First-principles data

Within DFT-HSE06, a C DB with three Si nearest neighbours near the interface of SiO2/4H-SiC, polar faces (0.9 Å into the 4H-SiC from interface 2, the C face, (000-1), of 4H-SiC against SiO2) (remark: one site in one model) is found to have a net magnetic moment (spin only) in charge state -1 of 0.00 μ_B, a closest-neighbor bond length of the C atom, to Si, charge state -1 of 1.785 angstrom and a partial charge of the carbon atom from intrinsic atomic orbitals, charge state -1 of -1.20 e. The reaction Ru(tmm)(CO)3 → Ru(tmm)(CO)2* + CO (Ru(tmm)(CO)3 = tricarbonyl(trimethylenemethane)ruthenium) at a full inhibitor layer of acetic acid (bound by AcOH + OH* → C2H3O2* + H2O; 3.4 per nm²) on a-SiO2 (4.1 OH/nm²) (1.45 nm² cell, gas at 10 Pa) was studied in transition-state theory on HSE06-D3(BJ)//r2SCAN+rVV10 (remark: not checked against measurements; from a constrained structure, not a true saddle; one patch of a glass that a learned potential made; the constraint may raise the top; the slab has a lower form; with estimated vibrations), where its log10 of the first-order rate constant for reaction of the adsorbed species, in s⁻¹, at 250 °C equals -7.9. aqueous [Fe(CN)5(H2O)]²⁻ (octahedral, doublet, ligand bound by 5 C; ligand, in any protonation state: cyanide) was studied in B3LYP-D4/C-PCM with no outer waters, where its highest ν_harm equals 3815 cm-1. Within LAK on r2SCAN geometries, an O atom (neighbours Ga at 1.93 Å (which has 4 O), Ga at 2.00 Å (6 O), In at 2.23 Å (5 O), In at 2.55 Å (5 O); 2.48 Å from the defect) at an O vacancy (charge 0; the missing O was bonded to 1 In, 1 Ga and 2 Zn; nearest metals Zn at 1.8 Å, Ga at 1.9 Å, In at 2.0 Å, Zn at 2.5 Å and Zn at 3.7 Å) in amorphous InGaZnO4 quenched at 270 K/ps (remark: such values missed their lab check; a learned potential made the glass; the sign means little, as η is near 1) is found to have a C_Q(¹⁷O) of 3.52 MHz and a η (EFG) of 0.99.